Computed values

interstitial O in amorphous In-Ga oxide (In:Ga = 1:5), at a site where it rests at charge 0 as a peroxide ion, with O bonded to Ga at 1.88 Å, Ga at 1.96 Å, and O bonded to Ga at 1.87 Å by HSE06 hybrid DFT (remark: a learned potential made the glass; not checked against measurements, and a related check on crystals missed; the RPA puts such levels lower in energy; one site in one model) => trap depth Ec − Et (0/2-) 1.20 eV
HBr adsorbed on the Mo(111) surface by optB88-vdW//rev-vdW-DF2 (remark: the same calculation in rev-vdW-DF2 missed its lab check) => energy of adsorption (negative = exothermic) -0.48 eV
perovskite-type SrTiO3 in which zirconium replaces 1 of the titanium atoms in 4 formula units, (001) epilayer with +3% strain along both in-plane directions, space group P1, referred to pseudocubic axes a ≤ b, monodomain, constant strain, 0 K by DFT-LDA (remark: the same calculation in r2SCAN+rVV10 missed its lab check; for one orientation of the dopants; seems to include a switch that may be irreversible; the cell is polar, so this may be a frozen ferroelectric's response; r2SCAN+rVV10 missed a lab check of how strain shifts anatase's soft mode; omits the quantum motion that keeps real SrTiO3 non-polar) => field-induced polarization perpendicular to the film at 1 MV/cm, for the softer field polarity 12.96 μC cm⁻², electrostatic energy density stored at 1 MV/cm in the dielectrically softer direction along the film normal 3.14 J/cm³
CH3N(CH3)CH2CN(CH3)CH3* → CH3N(CH3)CCH2* + N(CH3)2* on Al/Ni-terminated NiAl(110) by harmonic transition-state theory on optB88-vdW//rev-vdW-DF2 (remark: the same calculation in rev-vdW-DF2 missed its lab check on barriers) => log10 kf(200 °C) in s⁻¹ 9.2, log10 kf(300 °C) in s⁻¹ 10.1, log10 kf(400 °C) in s⁻¹ 10.8, log10 of the site-normalized backward rate constant in s⁻¹ at unit coverages, 300 °C 7.5
gas-phase oxidative addition of Si2H6 to IrCl(CO)3 to form Ir(SiH3)2Cl(CO)3 by PBE0-D3(BJ)//ωB97X-D3(BJ) (remark: the same calculation in ωB97M-V missed its lab check on activation energies) => activation enthalpy at 298 K relative to the separated reactants on the singlet surface 33.7 kJ mol⁻¹
rutile germanium oxide, silicon-on-oxygen substitution by r2SCAN meta-GGA => Bader charge of the Si atom in charge state +4 2.41 e, Bader charge of the Si atom in charge state +2 2.23 e
perovskite compound SrSnO3, (111) film at 0% biaxial strain, space group Pnma, pseudocubic axes a ≤ b ≤ c by PBEsol on r2SCAN+rVV10 geometries (remark: not checked against measurements) => mean Sr Born charge Z* parallel to a 2.50 e, site-averaged b-axis Born effective charge of strontium 2.54 e, mean strontium Born dynamical charge along c 2.54 e, mean Sn Born charge Z* parallel to a 4.29 e, site-averaged b-axis Born effective charge of tin 4.28 e, mean tin Born dynamical charge along c 4.28 e
isolated neutral As–In atom pair, lowest state identified, spin-unrestricted SCF by scalar-relativistic CCSD(T) (remark: unlike r2SCAN's) => 2M_S at R = 0.4 Å 2, 2M_S at R = 2 Å 0.00